Computed values

| crystal | space group | system | method | remark | result | experiment |
|---|---|---|---|---|---|---|
| Si2CSn | P2/m | - | PET-OMat-S (machine-learned potential) | - | VRH shear modulus G 42.04 GPa; E_VRH 106.5 GPa; frequency of the highest optical mode at Γ in the computed cell 998.9 1/cm; Hill-averaged Poisson ratio 0.267; longitudinal sound speed in the polycrystalline material 5.658 km/s; transverse acoustic velocity vT in polycrystalline form 3.192 km/s | - |
| monoclinic manganese titanium sulfide Mn2TiS4 (0 1 0) | C2/m | 6.6 Å slab | HSE | doubtful: the result may owe much to the strain of another method's geometry | highest spin magnetic moment among all atomic sites 4.135 Bohr magnetons | - |
| monoclinic intermetallic Ta3W3Mo | Cm | neutral tantalum-site vacancy (site 1 of 3), supercell of 28 atoms | r²SCAN | - | largest atomic shift in the host crystal 0.110 angstrom | - |
| rhombohedral potassium iodate | R3 | neutral oxygen-site vacancy (site 3 of 4), supercell of 40 atoms | DSH | - | computed maximum gap around the Fermi energy 4.895 eV; computed energy separation between the highest filled and lowest empty states 4.895 eV | undoped KIO3 (P1): optical gap 4.02 eV (single crystal, 298 K, optical absorption edge) |
| monoclinic copper(II) tetracyanidoborate | C2/m | - | HSE06+D3 | - | computed energy gap 4.77 eV | - |
| Mg2SeTe | R3m | (11-20) surface, 6.6 Å film | HSE12 | - | electron affinity 2.93 eV | - |
| TiNiAl6 | C2/m | (010) surface, 5.9 Å film | GGA-PBEsol | - | mean nearest-neighbour distance 2.566 angstrom; slab thickness between the outermost nuclei 4.482 angstrom; minimum nearest-neighbour distance 2.386 angstrom | - |
| monoclinic In4BSb5 | Cm | neutral antimony-site vacancy (next to 4 In), supercell of 30 atoms | GGA-PBEsol | - | DOS within ~0.4 eV of EF 0.262 states/eV per atom | - |
| tetragonal In2AlAsSb2 | I-4m2 | neutral native aluminum interstitial, supercell of 30 atoms | vdW-DF-C09 | - | computed energy separation between the highest filled and lowest empty states 0.000 eV | - |
| FrMnCl3 | P63/mmc | Bi substituting for Mn, 1 in 6 | HSE | doubtful: it includes the strain energy of another functional's geometry | substitutional energy 4.06 eV | - |
| Mg3La2Zn3 | R3m | Ni substituting for Zn (site 1 of 3), 1 in 12 | PET-OMat-S (machine-learned potential) | - | substitutional energy 0.54 eV | - |
| tetragonal hafnium palladium silicide HfPd2Si2 (1 0 0) | I4/mmm | 7.8 Å slab | HSE | - | E_vac − EF 4.69 eV | - |
| monoclinic yttrium scandium nitride Y3Sc5N8 | Cm | neutral native nitrogen interstitial, supercell of 32 atoms | HSE | - | computed energy separation between the highest filled and lowest empty states 0.000 eV | - |
| monoclinic GeSi2O6 (0 1 0) | C2/c | 11.1 Å slab | HISS | - | computed energy gap 5.16 eV | - |
| hexagonal titanium gallium phosphide Ti6Ga2P | P-62m | germanium incorporated on the gallium sublattice, 1 out of 6 | r²SCAN | - | DOS within ~0.4 eV of EF 0.782 states/eV per atom | - |
| Cs2AuCdO | P-1 | neutral Cs vacancy (3-fold site), 30-atom cell | r2SCAN+SOC | - | DOS within ~0.4 eV of EF 0.148 states/eV per atom | - |